Simulation summary

Q: What does TPSS give for TaRuRhGa (F-43m)?
A: The DOS near E_F (about ±0.2 eV) is 0.959 states/eV per atom and the Fermi velocity averaged over the Fermi surface is 2.442 10⁵ m/s.

Q: What does MS0 give for Hf2Ir (P4/mmm)?
A: The DOS near E_F (about ±0.2 eV) is 0.821 states/eV per atom.

Task: estimate the MS2 result for PdGaO₂ (P6₃/mmc).
Answer: DOS near E_F (about ±0.2 eV) 0.109 states/eV per atom

Q: What does SCAN give for TaNbAsP (Pmm2) (-3% biaxial strain in the (001) plane, other dimensions held)?
A: The DOS near E_F (about ±0.2 eV) is 0.108 states/eV per atom.

Q: What does optB88-vdW give for RuRh₄Al₅ (P4/mmm)?
A: The DOS near E_F (about ±0.2 eV) is 0.244 states/eV per atom.

Q: What does r²SCAN+rVV10 give for WSTe (P-3m1)?
A: The DOS near E_F (about ±0.2 eV) is 0.307 states/eV per atom.

Task: estimate the LDA+SOC result for Si₅CGe₄ (I-4m2) (at 6 GPa).
Answer: DOS near E_F (about ±0.2 eV) 0.071 states/eV per atom

Q: What does r2SCAN meta-GGA give for TaWMo₂As₄ (Pmm2) (on the lattice of TaWMo2P4)?
A: The DOS near E_F (about ±0.2 eV) is 0.427 states/eV per atom.

Q: What does r2SCAN meta-GGA give for MnP-type PdSi (Pnma) (-2.4% uniaxial strain along [001])?
A: The DOS near E_F (about ±0.2 eV) is 0.259 states/eV per atom, the E(ε) − E(0) is 3.403 meV atom⁻¹ and the longitudinal stress in uniaxial tension (+) or compression (−) is -3.045 GPa.

Task: estimate the HSE12s result for Zr₄RuPd (P4/mmm).
Answer: DOS near E_F (about ±0.2 eV) 0.675 states/eV per atom

Q: What does GGA-PBEsol give for GeSn4C (Cm)?
A: The DOS near E_F (about ±0.2 eV) is 0.148 states/eV per atom, the isotropic shear modulus μ (Hill approximation) is 30.20 GPa, the VRH-averaged elastic modulus E is 77.66 GPa, the VRH Poisson's ratio is 0.286, the polycrystalline longitudinal sound velocity is 4.062 km/s and the speed of sound (shear waves, polycrystal) is 2.225 km/s.

Task: estimate the HSE06 hybrid DFT result for BaCaCuAl (R3m).
Answer: DOS near E_F (about ±0.2 eV) 0.682 states/eV per atom and Fermi velocity averaged over the Fermi surface 3.903 10⁵ m/s

Q: What does MS-PBEl give for TaAs₂ (P6₂22) (at 10 GPa)?
A: The DOS near E_F (about ±0.2 eV) is 0.489 states/eV per atom.

Q: What does r2SCAN meta-GGA give for Hf₂BSe (R3m)?
A: The DOS near E_F (about ±0.2 eV) is 0.383 states/eV per atom, the Fermi velocity averaged over the Fermi surface is 4.579 10⁵ m/s, the polarization-averaged intraband plasma energy is 3.686 eV, the bare in-plane plasma frequency ω_p,ab is 4.270 eV, the c-axis Drude plasma frequency is 2.074 eV and the (ρλ)_avg over directions is 17.52 10⁻¹⁶ Ω m².

Q: What does GGA-PBEsol give for LiTeF₆ (Fm-3m) (on the lattice of AgTeF6)?
A: The DOS near E_F (about ±0.2 eV) is 0.522 states/eV per atom.

Q: What does HSE06 hybrid DFT give for Nb₃Mo₃CuAl (Pmm2)?
A: The DOS near E_F (about ±0.2 eV) is 0.805 states/eV per atom.

Task: estimate the r²SCAN+rVV10 result for NbMoS₂Se₂ (P-6m2).
Answer: DOS near E_F (about ±0.2 eV) 0.532 states/eV per atom

Task: estimate the SCAN result for ilmenite-type MnIrO₃ (remark: not the ground state).
Answer: DOS near E_F (about ±0.2 eV) 0.768 states/eV per atom and maximum site-projected spin moment 4.097 Bohr magnetons

Task: estimate the HSE06 hybrid DFT result for ordered PbGe₀.₅Sn₀.₅ (R-3m).
Answer: DOS near E_F (about ±0.2 eV) 0.137 states/eV per atom, isotropic shear modulus μ (Hill approximation) 19.20 GPa, VRH-averaged elastic modulus E 49.16 GPa, c11 65.69 GPa, c12 24.58 GPa and c13 20.57 GPa

Q: What does MS2 give for GeSiCSn (P3m1) (at 5 GPa)?
A: The DOS near E_F (about ±0.2 eV) is 0.030 states/eV per atom.

When unstrained Mn3Rh (cubic, Pm-3m) is measured, the ordered moment is 3.5 μB (for Mn, 4.2 K).
Task: estimate the AM05 result for Mn₃Rh (Pm-3m) (+2.25% biaxial strain in the (001) plane).
Answer: DOS near E_F (about ±0.2 eV) 1.452 states/eV per atom, Fermi velocity averaged over the Fermi surface 3.056 10⁵ m/s and maximum site-projected spin moment 0.006 Bohr magnetons

Task: estimate the HSE06 hybrid DFT result for Mo₂MnS₂Se₄ (P3m1) (remark: not the ground state).
Answer: DOS near E_F (about ±0.2 eV) 0.072 states/eV per atom, spin polarization P close to the Fermi level 96.17 % and maximum site-projected spin moment 3.713 Bohr magnetons

Task: estimate the GGA-PBEsol result for RhAg₅ (P4/mmm).
Answer: DOS near E_F (about ±0.2 eV) 0.699 states/eV per atom, spin polarization P close to the Fermi level -23.60 %, isotropic shear modulus μ (Hill approximation) 42.75 GPa, VRH-averaged elastic modulus E 116.2 GPa, c11 207.6 GPa and c12 86.21 GPa

Task: estimate the GGA-PBEsol result for TaCrSiC₃ (P3m1).
Answer: DOS near E_F (about ±0.2 eV) 0.310 states/eV per atom, spin polarization P close to the Fermi level 39.54 % and maximum site-projected spin moment 1.256 Bohr magnetons

Q: What does r2SCAN meta-GGA give for HfTiCN (P-6m2)?
A: The DOS near E_F (about ±0.2 eV) is 0.303 states/eV per atom.

Task: estimate the SCAN result for ZrAuInSn (Pmmm).
Answer: DOS near E_F (about ±0.2 eV) 0.362 states/eV per atom and Fermi velocity averaged over the Fermi surface 6.507 10⁵ m/s

Task: estimate the AM05 result for PdRh₃ (P-6m2).
Answer: DOS near E_F (about ±0.2 eV) 1.748 states/eV per atom and Fermi velocity averaged over the Fermi surface 3.149 10⁵ m/s

Task: estimate the HSE06 hybrid DFT result for Ta₂CrFe (Fm-3m) (+1% biaxial strain in the (001) plane).
Answer: DOS near E_F (about ±0.2 eV) 0.198 states/eV per atom, Fermi velocity averaged over the Fermi surface 5.075 10⁵ m/s, E(ε) − E(0) 4.784 meV atom⁻¹ and average in-plane stress (tensile positive) 5.417 GPa

Q: What does MS-B86bl give for Zr₃ON (R32)?
A: The DOS near E_F (about ±0.2 eV) is 0.420 states/eV per atom.

Task: estimate the GGA-PBEsol result for Ta₈Cu (I4/mmm).
Answer: DOS near E_F (about ±0.2 eV) 0.924 states/eV per atom, isotropic shear modulus μ (Hill approximation) 66.41 GPa, VRH-averaged elastic modulus E 179.4 GPa, c11 268.5 GPa, c12 185.5 GPa and c13 155.6 GPa

Task: estimate the r2SCAN meta-GGA result for LaYMn2Rh2P4 (C222).
Answer: DOS near E_F (about ±0.2 eV) 0.418 states/eV per atom

Q: What does vdW-DF-cx give for Cu2Te2S (C2/m) (+3% biaxial strain in the (001) plane, other dimensions held)?
A: The DOS near E_F (about ±0.2 eV) is 0.497 states/eV per atom, the E(ε) − E(0) is 16.35 meV atom⁻¹ and the average in-plane stress (tensile positive) is 3.615 GPa.